* 1T-hafnium disulphide (space group P-3m1, trigonal), Re on the Hf site (ReHf): r2SCAN+rVV10 d_NN(Re–S) at q = -1 2.46 Å, Re off-site displacement, q = -1 0.06 Å, d_NN(Re–S) at q = -2 2.43 Å, Re off-site displacement, q = -2 0.25 Å